Calculated properties

When BaLa$_2$Se$_3$ (space group P$\bar{3}$m1, trigonal) is calculated with PET-OMat-S (machine-learned potential), the E$_{form}$ is -2.0 eV/atom.
When V$_5$Ir (space group Cmmm, orthorhombic) is calculated with vdW-DF2 (remark: doubtful: it includes the strain energy of another functional's geometry), the E$_{form}$ is -0.3 eV/atom.
We ran PBEsol on ordered In$_{0.5}$Ga$_{0.25}$Al$_{0.25}$As (space group Cm, monoclinic) and found that its E$_{form}$ is -0.3 eV/atom.
We ran r²SCAN+rVV10 on NbMo$_2$Se$_2$Te$_4$ (space group P$\bar{6}$m2, hexagonal) and found that its E$_{form}$ is -0.5 eV/atom.
We ran MACE-MPA-0 (machine-learned potential) on SrMgZnN2 (space group I4mm) and found that its E$_{form}$ is -0.4 eV/atom.
When TiPdNiGa (space group F$\bar{4}$3m, cubic) is calculated with AM05, the E$_{form}$ is -0.6 eV/atom.
We ran r2SCAN on Lu$_3$InO$_4$F$_4$ (space group P1, triclinic) and found that its E$_{form}$ is -3.7 eV/atom.
When CdZn4S5 (space group R3m) is calculated with HSE06, the E$_{form}$ is -0.9 eV/atom.
When PbMgCd2Zn2Se6 (space group Cm) is calculated with HSE06, the E$_{form}$ is -0.8 eV/atom.
We ran r2SCAN on ordered Zr$_{0.5}$Hf$_{0.5}$N (space group Pmmn, orthorhombic) and found that its E$_{form}$ is -1.9 eV/atom.
When AuCu6Si (space group P-6m2) is calculated with PET-MAD-S 1.6 (machine-learned potential), the E$_{form}$ is 0.0 eV/atom.
We ran r2SCAN on VInO$_2$ (space group R$\bar{3}$m, rhombohedral) and found that its E$_{form}$ is -2.0 eV/atom.
We ran PBEsol on Al$_2$GeSe (space group I$\bar{4}$2d, tetragonal) and found that its E$_{form}$ is -0.3 eV/atom.
We ran PET-OMat-S (machine-learned potential) on ordered Sr$_{0.5}$Ca$_{1.5}$Mg$_3$Ga (space group R3m, rhombohedral) and found that its E$_{form}$ is -0.2 eV/atom.
We ran HSE06 on Sc$_2$GeSe (space group P6$_3$/mmc, hexagonal) and found that its E$_{form}$ is -1.4 eV/atom.
When Sr$_3$Sc$_4$O$_9$ (space group R3, rhombohedral) is calculated with MACE-MPA-0 (machine-learned potential), the E$_{form}$ is -3.4 eV/atom.
When Mg$_2$MnI$_6$ (space group C2/m, monoclinic) is calculated with HSE06 (remark: doubtful: it includes the strain energy of another functional's geometry), the E$_{form}$ is -1.2 eV/atom.
We ran HSE06 on IrNiGeSi (space group Pmc2$_1$, orthorhombic) and found that its E$_{form}$ is -0.5 eV/atom.
When Pb$_3$SrO$_4$ (space group Pm$\bar{3}$m, cubic) is calculated with r2SCAN, the E$_{form}$ is -1.5 eV/atom.
When CsAuS$_2$ (space group P4/mbm, tetragonal) is calculated with PBEsol+D3(BJ), the E$_{form}$ is -0.7 eV/atom.
When ordered MgSe$_{0.8}$Te$_{0.2}$ (space group R3m, rhombohedral) is calculated with PBEsol, the E$_{form}$ is -1.1 eV/atom.
We ran PET-MAD-S 1.6 (machine-learned potential) on MgSiPAs (space group I2$_1$2$_1$2$_1$, orthorhombic) and found that its E$_{form}$ is -0.5 eV/atom.
In experiments on CdAs2 (tetragonal, I4122), the formation enthalpy is -17.5 kJ/mol (298 K). We ran PET-OMAD-S (machine-learned potential) on CdAs$_2$ (space group Pna2$_1$, orthorhombic) and found that its E$_{form}$ is 0.0 eV/atom.
When NbHfC (space group P3m1, trigonal) is calculated with HSE06 (remark: doubtful: it includes the strain energy of another functional's geometry), the E$_{form}$ is -0.7 eV/atom.
We ran PET-OMat-S (machine-learned potential) on Ti$_2$TaAl$_3$ (space group Cmmm, orthorhombic) and found that its E$_{form}$ is -0.4 eV/atom.
We ran PET-MAD-S 1.6 (machine-learned potential) on ordered Mg$_{0.25}$Cd$_{0.25}$Hg$_{0.25}$Zn$_{0.25}$Te (space group Pm, monoclinic) and found that its E$_{form}$ is -0.6 eV/atom.
We ran WC on Ta$_2$NbCN$_2$ (space group Cm, monoclinic) (remark: doubtful: it includes the strain energy of another functional's geometry) and found that its E$_{form}$ is -1.0 eV/atom.
We ran PET-OMAD-S (machine-learned potential) on Rh$_4$IrPtCu$_6$ (space group Cm, monoclinic) and found that its E$_{form}$ is 0.1 eV/atom.
We ran PBEsol on BaPtZn$_2$Si (space group I4mm, tetragonal) and found that its E$_{form}$ is -0.5 eV/atom.
We ran PBEsol on Sc2Co3Al (space group R-3m) and found that its E$_{form}$ is -0.4 eV/atom.
We ran r²SCAN+D3(BJ)-ATM on Na$_2$Li$_2$TiO$_4$ (space group C2/m, monoclinic) (remark: doubtful: it includes the strain energy of another functional's geometry) and found that its E$_{form}$ is -2.4 eV/atom.
We ran MACE-MPA-0 (machine-learned potential) on MgPt5As (space group P4/mmm) and found that its E$_{form}$ is -0.5 eV/atom.